Compound; System; Theory; Remark; Result
amorphous SiO2 with 4.1 OH/nm²; "reaction O-[C4H12NSi]* + Zr(NMe2)4 → O-Zr(NMe2)3* + [C4H12NSi]NMe2 (Zr(NMe2)4 = tetrakis(dimethylamido)zirconium) at a full inhibitor layer of bis(dimethylamino)dimethylsilane (bound by SiMe2(NMe2)2 + H* → SiC4H12N* + C2H7N; 2.1 per nm²), lateral cell area 1.45 nm², under 10 Pa of gas"; transition-state theory on r2SCAN+rVV10; "not checked against measurements; an unconfirmed saddle; one patch of a glass that a learned potential made; the slab has a lower form; with estimated vibrations"; "lg(r_net / s⁻¹) per site, competing pathways excluded, T = 150 °C -20.1; lg(r_net / s⁻¹) per site, competing pathways excluded, T = 250 °C -17.2; lg(r_net / s⁻¹) per site, competing pathways excluded, T = 350 °C -15.3"
amorphous Al2O3 with 7.2 OH/nm²; "reaction O-H* + MoCl5 → O-MoCl4* + HCl at a full inhibitor layer of bis(dimethylamino)dimethylsilane (bound by SiMe2(NMe2)2 + H* → SiC4H12N* + C2H7N; 1.8 per nm²), lateral cell area 1.11 nm², under 10 Pa of gas"; transition-state theory on HSE06-D3(BJ)//r2SCAN+rVV10; "not checked against measurements; from a constrained structure, not a true saddle; its electronic state is in doubt; one patch of a glass that a learned potential made; the slab has a lower form; the top may be a constrained point on the way into the layer; with estimated vibrations"; "lg(r_net / s⁻¹) per site, competing pathways excluded, T = 250 °C 2.6; lg(r_net / s⁻¹) per site, competing pathways excluded, T = 400 °C 1.9; lg(r_net / s⁻¹) per site, competing pathways excluded, T = 550 °C 1.5"
NH2/NH-terminated amorphous Si3N4 (4.3 NH2/nm², 4.3 NH/nm²); reaction HCOOH → O2CH* + H* (by O-H scission, opening one of the surface's Si-N bonds), lateral cell area 1.16 nm², under 10 Pa of gas; transition-state theory on HSE06-D3(BJ)//r2SCAN+rVV10; "r2SCAN+rVV10 missed its lab check on sticking probabilities; its edge-sharing tetrahedra may be unusually reactive; one patch of a glass that a learned potential made; the product can fall back, so it assumes a further step that takes 1 s; the saddle may be that of another motion; the slab has a lower form; with estimated vibrations"; "lg(r_net / s⁻¹) per site, competing pathways excluded, T = 150 °C -3.7; lg(r_net / s⁻¹) per site, competing pathways excluded, T = 250 °C -5.5; lg(r_net / s⁻¹) per site, competing pathways excluded, T = 350 °C -6.7; lg(r_net / s⁻¹) per site, competing pathways excluded, T = 450 °C -7.6"
Ru (0001), bare; "reaction TaCl5 → TaCl4* + Cl* at a full inhibitor layer of aniline (bound by aniline → C6H6N* + ½ H2; 1.9 per nm²), less one molecule per cell,, lateral cell area 1.57 nm², under 10 Pa of gas"; transition-state theory on rev-vdW-DF2//r2SCAN+rVV10; "not checked against measurements; the product can fall back, so it assumes a further step that takes 1 s; with estimated vibrations"; "lg(r_net / s⁻¹) per site, competing pathways excluded, T = 250 °C 4.0; lg(r_net / s⁻¹) per site, competing pathways excluded, T = 400 °C 3.7; lg(r_net / s⁻¹) per site, competing pathways excluded, T = 550 °C 3.2"